Calculated properties

[r2SCAN ΔSCF] amorphous GaZnO_x (Ga/Zn = 2/1), O atom (neighbours Ga at 1.89 Å (which has 4 O), Ga at 1.91 Å (4 O), Ga at 1.96 Å (5 O); 2.47 Å from the defect) at an O vacancy (charge +2; the missing O was bonded to 3 Ga; nearest metals Ga at 2.2 Å, Ga at 2.2 Å, Ga at 2.8 Å, Ga at 3.3 Å and Zn at 3.4 Å) (remark: not checked against measurements; a learned potential made the glass; includes a lasting rearrangement of the glass; without the cell's charged background, about 0.2 eV higher per unit of positive charge): core-level O 1s binding-energy shift (relative to its element's mean in the defect-free film) = 0.18 eV
[PBEsol ΔSCF on r2SCAN geometries] bixbyite diindium trioxide (Ia-3), O self-interstitial complexed with Si substituting for In (O_i–Si_In), charge +1, on the In site with 6 O at 2.13 to 2.23 Å, atom: O with 1 O at 1.48 Å and 1 Si at 1.73 Å, part of the defect (remark: such values missed their lab check): core-level O 1s binding-energy shift (relative to the perfect crystal) = 2.62 eV
[HSE06 ΔSCF on r2SCAN geometries] alpha-SnO (P4/nmm), vacancy of O next to a vacancy of O, charge +2, atom: O with 4 Sn at 2.17 to 2.36 Å, 2.5 Å from the defect (remark: such values missed their lab check): core-level O 1s binding-energy shift (relative to the perfect crystal) = 0.46 eV
[PBEsol ΔSCF on r2SCAN+rVV10 geometries] TiSi2(001) (Strukturbericht C54, clean surface), O atom (bonded to Ru, and to Ti of the surface; one of 2 alike) of intact adsorbed RuO4, adsorption density 0.64 nm⁻² (remark: not checked against measurements; the thin slab distorts; the surface is metastable, as it has a lower form; partly dissociated, with a bond stretched by over 18%; at best metastable, as a reacted form is lower; a bond of the surface opens): core-level O 1s binding-energy shift (relative to O bonded to Ru in gaseous RuO4, after adding the adsorbate-free surface's work function) = -6.06 eV
[r2SCAN ΔSCF on r2SCAN+rVV10 geometries] bare AlN(10-10) surface, O atom (bonded to H and O; donating an H bond to N) of intact adsorbed H2O2, adsorption density 1.08 nm⁻² (remark: not checked against measurements; at best metastable, as a reacted form is lower; less sure, as electrons probably drifted into a level that the hole pulls down): core-level O 1s binding-energy shift (relative to O bonded to H and O in gaseous H2O2) = -3.58 eV, final-state (screening) part of the O 1s shift (relative to O bonded to H and O in gaseous H2O2) = -3.38 eV
[LAK ΔSCF on r2SCAN geometries] amorphous InGaZnO4, O atom (neighbours Ga at 1.86 Å (which has 5 O), In at 2.09 Å (5 O), In at 2.12 Å (5 O); 3.39 Å from the defect) at an O vacancy holding one H (charge -1; as H on metal; the missing O was bonded to 3 In and 1 Zn; nearest metals Zn at 1.6 Å, In at 2.0 Å, In at 2.3 Å, In at 2.5 Å and Ga at 3.6 Å) (remark: not checked against measurements; a learned potential made the glass; metals trap two of the electrons, and in HSE06 such forms are almost never as stable as charge +1; without the cell's charged background, about 0.2 eV higher per unit of positive charge): core-level O 1s binding-energy shift (relative to its element's mean in the defect-free film) = -0.40 eV
[r2SCAN ΔSCF on HSE06 geometries] SiO2 layer on the (110) surface of silicon, O atom (bonded to 2 Si at 1.59 to 1.72 Å with an angle of 131°; 2.3 Å from the defect's centre; 1.2 Å into the amorphous SiO2 from the interface) at interstitial H (charge -1; 0.1 Å into the Si from the interface) in a stack (remark: atoms' shifts narrowly missed their lab check; one small model of the interface): core-level O 1s binding-energy shift (relative to the same atom without the defect) = -1.26 eV
[PBEsol ΔSCF on r2SCAN geometries] monoclinic ZrO2 (P21/c), interstitial F, charge -1, atom: O with 3 Zr at 2.07 to 2.14 Å, 1 F at 2.28 Å and 2 O at 2.48 to 2.65 Å, 2.3 Å from the defect (remark: such values missed their lab check): core-level O 1s binding-energy shift (relative to the same site in the perfect crystal) = -0.49 eV, core-level O 1s binding-energy shift (relative to the mean over O's sites in the perfect crystal) = -0.71 eV
[r2SCAN ΔSCF] beta-trisilicon tetranitride (P6_3/m), P substituting for Si complexed with O substituting for N (P_Si–O_N), charge -2, on the N site with 3 Si at 1.73 Å, atom: O with 2 Si at 1.63 Å, part of the defect (remark: such values missed their lab check): core-level O 1s binding-energy shift (relative to O on N's site at charge +1) = -3.37 eV, initial-state part of the O 1s shift (relative to O on N's site at charge +1) = -3.74 eV, final-state (screening) part of the O 1s shift (relative to O on N's site at charge +1) = 0.37 eV
[PBEsol ΔSCF on HSE06 geometries] amorphous HfO2/amorphous Al2O3 heterostructure, O atom (bonded to 3 Al at 1.73 to 1.89 Å; 1.8 Å from the defect's centre; 3.1 Å into the amorphous Al2O3 from the interface) at an O vacancy (charge +2; 1.9 Å into the amorphous Al2O3 from the interface) in a stack (remark: atoms' shifts narrowly missed their lab check; one small model of the interface; includes a wider rearrangement of the stack): core-level O 1s binding-energy shift (relative to the same atom without the defect) = 0.88 eV, initial-state part of the O 1s shift (relative to the same atom without the defect) = 1.13 eV, final-state (screening) part of the O 1s shift (relative to the same atom without the defect) = -0.25 eV
[r2SCAN ΔSCF on HSE06 geometries] amorphous HfO2/amorphous InGa3Zn2O8 heterostructure, O atom (bonded to 2 Ga at 1.81 to 1.88 Å and 1 Zn at 1.93 Å; 3.2 Å from the defect's centre; 5.6 Å into the amorphous InGa3Zn2O8 from the interface) at an O vacancy with added N (charge -1; 6.2 Å into the amorphous InGa3Zn2O8 from the interface) in a stack (remark: atoms' shifts narrowly missed their lab check; one small model of the interface; includes a wider rearrangement of the stack): core-level O 1s binding-energy shift (relative to the mean line inside the amorphous InGa3Zn2O8 without the defect) = -0.37 eV
[r2SCAN ΔSCF] amorphous In-Ga-Zn oxide (In:Ga:Zn = 4:2:3), O atom (neighbours In at 2.08 Å (which has 4 O), In at 2.09 Å (5 O), In at 2.21 Å (6 O); 2.28 Å from the defect) at an O vacancy (charge +2; the missing O was bonded to 4 In; nearest metals In at 2.3 Å, In at 2.3 Å, In at 2.6 Å, In at 2.6 Å and In at 3.3 Å) (remark: not checked against measurements; a learned potential made the glass; without the cell's charged background, about 0.2 eV higher per unit of positive charge): core-level O 1s binding-energy shift (relative to its element's mean in the defect-free film) = 0.04 eV
[HSE06 ΔSCF on r2SCAN+rVV10 geometries] hydroxyl-covered monoclinic HfO2(-111) with OH densities of 2.3 nm⁻² (terminal) and 2.3 nm⁻² (bridging), O atom (in C9H24HfN3O3; bonded to 2 O, and to Hf of the surface) of the adsorbed product of the step O-Hf(NEtMe)3* + O3 → O-Hf(NEtMe)2(NMeCHMe-OOOH)* (earlier: Hf(NEtMe)4 binds at O-H and loses NEtMe as HNEtMe), adsorption density 0.76 nm⁻² (remark: not checked against measurements; the product may have lower forms; less sure, as electrons probably drifted into a level that the hole pulls down): core-level O 1s binding-energy shift (relative to O bonded to 2 O in gaseous O3) = -6.84 eV
[LAK ΔSCF on r2SCAN geometries] In-Ga-Zn oxide (amorphous, 2:1:1 metal atomic ratio), O atom (neighbours Ga at 1.94 Å (which has 5 O), Zn at 2.04 Å (4 O), Zn at 2.13 Å (4 O), In at 2.16 Å (4 O); 2.65 Å from the defect) at an O vacancy (charge 0; the missing O was bonded to 3 In and 1 Zn; nearest metals In at 1.8 Å, In at 2.0 Å, Zn at 2.1 Å, In at 2.6 Å and Ga at 3.3 Å) (remark: not checked against measurements; a learned potential made the glass): core-level O 1s binding-energy shift (relative to its element's mean in the defect-free film) = 0.22 eV
[PBEsol ΔSCF on HSE06 geometries] monoclinic ZrO2(001) on amorphous SiO2, O atom (bonded to 4 Zr at 2.15 to 2.36 Å; 5.4 Å into the monoclinic ZrO2 from the interface) in a stack (remark: atoms' shifts narrowly missed their lab check; one small model of the interface): core-level O 1s binding-energy shift (relative to the mean line inside the monoclinic ZrO2) = 0.24 eV, initial-state part of the O 1s shift (relative to the mean line inside the monoclinic ZrO2) = 0.27 eV, final-state (screening) part of the O 1s shift (relative to the mean line inside the monoclinic ZrO2) = -0.03 eV
[r2SCAN ΔSCF] monoclinic HfO2(010) between TiN(001) electrodes, O atom (bonded to 3 Hf at 2.08 to 2.23 Å; 2.3 Å from the defect's centre; 3.6 Å into the monoclinic HfO2(010) from the electrode's outer plane) at H on O's site (1.8 Å into the monoclinic HfO2(010) from the electrode's outer plane) in a stack (remark: atoms' shifts narrowly missed their lab check; one small model of the interface; the stack has a lower, rebuilt form): core-level O 1s binding-energy shift (relative to the same atom without the defect) = 0.84 eV